Simulation summary

Within r²SCAN, a neutral hafnium monovacancy in HfPd2Si2 in I4/mmm, no. 139 (vs. pure elements, 25 atoms/cell) is found to have a formation energy of 2.9 eV. Within DFT-LDA, a neutral palladium monovacancy (site 4 of 4) in Pd9TiY2 in P4/mmm, no. 123 (vs. pure elements, 24 atoms/cell) (remark: doubtful: it includes the strain energy of another functional's geometry) is found to have a formation energy of 2.2 eV. A neutral Mg vacancy (9-fold site) in BaMg5Ga2 in Immm (32-atom cell, from the pure elements) was studied in PET-OMat-S (machine-learned potential), where its formation energy equals 1.1 eV. A neutral platinum monovacancy (site 3 of 5) in MoNbPt14 in P4/mmm, no. 123 (vs. pure elements, 32 atoms/cell) was studied in r²SCAN+SOC (remark: doubtful: it includes the strain energy of another functional's geometry), where its formation energy equals 1.8 eV. A neutral yttrium monovacancy (14-fold site) in IrMg3Y4 in P4/mmm, no. 123 (vs. pure elements, 32 atoms/cell) was studied in r²SCAN+SOC (remark: doubtful: it includes the strain energy of another functional's geometry), where its formation energy equals 1.8 eV. Within r²SCAN+D3(BJ), a neutral zirconium monovacancy (site 3 of 3) in S4Te2Zr3 in P3m1, no. 156 (vs. pure elements, 36 atoms/cell) (remark: doubtful: the cell, or its vacuum, may be too small for this result) is found to have a formation energy of 5.3 eV. Within GGA-PBEsol, neutral manganese on the indium site (site 2 of 2) in In3MnPt12 in P4/mmm, no. 123 (vs. pure elements, 32 atoms/cell) is found to have a formation energy of 0.4 eV. A neutral palladium monovacancy in BaIn2PdPt in P4/nmm, no. 129 (vs. pure elements, 30 atoms/cell) was studied in GGA-PBEsol, where its formation energy equals 0.9 eV. Within GGA-PBEsol, a neutral As-on-P antisite (site 2 of 4) in Ga2PAs in P1 (32-atom cell, from the pure elements) is found to have a formation energy of 0.2 eV. Neutral copper on the platinum site in Cu3Pd4Pt in Pmma, no. 51 (vs. pure elements, 32 atoms/cell) was studied in DFT-LDA (remark: doubtful: it includes the strain energy of another functional's geometry), where its formation energy equals 0.2 eV. Within HSE, a neutral calcium monovacancy in B12CaSn in Fm-3m, no. 225 (vs. pure elements, 56 atoms/cell) (remark: doubtful: it includes the strain energy of another functional's geometry) is found to have a formation energy of 5.8 eV. A neutral copper monovacancy (site 1 of 3) in Cu3IrMg4 in P4/mmm, no. 123 (vs. pure elements, 32 atoms/cell) was studied in vdW-DF-cx (remark: doubtful: it includes the strain energy of another functional's geometry), where its formation energy equals 0.6 eV. Within GGA-PBEsol, the neutral fluorine self-interstitial in F5MnSc in C2/c, no. 15 (vs. pure elements, 28 atoms/cell) is found to have a formation energy of -3.3 eV. A neutral tellurium monovacancy (5-fold site) in SbSc4Te4 in C2/m, no. 12 (vs. pure elements, 27 atoms/cell) was studied in r²SCAN, where its formation energy equals 3.9 eV. Within PET-OMat-S (machine-learned potential), neutral scandium on the magnesium site (next to 1 Mg, 3 Sc and 12 Zn) in Mg3ScZn8 in P3m1, no. 156 (vs. pure elements, 36 atoms/cell) is found to have a formation energy of -0.8 eV. Neutral selenium on the molybdenum site (next to 2 S, 2 Se and 2 Te) in Mo4SSe3Te4 in P1, no. 1 (vs. pure elements, 24 atoms/cell) was studied in rVV10 (remark: doubtful: it relaxed to a cell whose proportions differ from the given one's by over 8%), where its formation energy equals 3.9 eV. The neutral potassium self-interstitial in Br6K2LaRb in R3, no. 146 (vs. pure elements, 40 atoms/cell) was studied in AM05 (remark: doubtful: it includes the strain energy of another functional's geometry), where its formation energy equals 0.4 eV. A neutral Ti vacancy (site 4 of 5) in Ti12NiAl3 in P4/mmm (32-atom cell, from the pure elements) was studied in r²SCAN, where its formation energy equals 1.7 eV. Within r²SCAN+SOC, a neutral titanium monovacancy (7-fold site) in Ni2SnTi2 in P42/mnm, no. 136 (vs. pure elements, 40 atoms/cell) (remark: doubtful: it includes the strain energy of another functional's geometry) is found to have a formation energy of 3.2 eV. Within r²SCAN, a neutral tin monovacancy (7-fold site) in Ni3Sn2Zr2 in R3m, no. 160 (vs. pure elements, 28 atoms/cell) is found to have a formation energy of 2.1 eV. Neutral indium on the gallium site (site 2 of 4) in Ga4In4SeTe7 in Pm, no. 6 (vs. pure elements, 32 atoms/cell) was studied in PET-MAD-S 1.6 (machine-learned potential) (remark: doubtful: it includes the strain energy of another functional's geometry), where its formation energy equals 0.0 eV. A neutral Ca-on-Cu antisite in SrCaCu2P2 in P-3m1 (24-atom cell, from the pure elements) was studied in GGA-PBEsol, where its formation energy equals 1.6 eV. Neutral lead on the yttrium site (8-fold site) in NiPb3Y5 in P63/mcm, no. 193 (vs. pure elements, 36 atoms/cell) was studied in PET-OMat-S (machine-learned potential), where its formation energy equals 1.2 eV. A neutral lutetium monovacancy in LuRh2 Laves phase (24-atom simulation cell, Lu-rich chemical potentials) was studied in HSE (remark: doubtful: it includes the strain energy of another functional's geometry), where its formation energy equals 3.0 eV. Within GGA-PBEsol, the neutral chlorine self-interstitial in Cl6Cs2Th in P-3m1, no. 164 (vs. pure elements, 27 atoms/cell) is found to have a formation energy of 1.1 eV. A neutral palladium monovacancy in Au4Pd2Sr in I4/mmm, no. 139 (vs. pure elements, 28 atoms/cell) was studied in GGA-PBEsol, where its formation energy equals 1.5 eV. Within GGA-PBEsol, a neutral O vacancy (next to 6 Ba) in Ba4RhO6 in I4/mmm (33-atom cell, from the pure elements) is found to have a formation energy of 4.0 eV. Neutral lithium in an interstitial position in CuGaSe4Si in I-4, no. 82 (vs. pure elements, 35 atoms/cell) was studied in vdW-DF-C09 (remark: doubtful: it includes the strain energy of another functional's geometry), where its formation energy equals -0.3 eV. A neutral phosphorus monovacancy in AuGeP2 in I-42d, no. 122 (vs. pure elements, 32 atoms/cell) was studied in r²SCAN+D3(BJ) (remark: doubtful: it includes the strain energy of another functional's geometry), where its formation energy equals 1.3 eV. Neutral gold on the germanium site in Al4AuGe2Sr in R-3m, no. 166 (vs. pure elements, 32 atoms/cell) was studied in GGA-PBEsol, where its formation energy equals 0.0 eV. Within r²SCAN, a neutral oxygen monovacancy (site 1 of 2) in O4PdPtRb2 in Pm, no. 6 (vs. pure elements, 32 atoms/cell) is found to have a formation energy of 2.8 eV. Neutral magnesium on the bismuth site in Bi3Mg4 in I-43d, no. 220 (28-atom simulation cell, Bi-rich chemical potentials) was studied in optB86b-vdW (remark: doubtful: it includes the strain energy of another functional's geometry), where its formation energy equals 0.9 eV.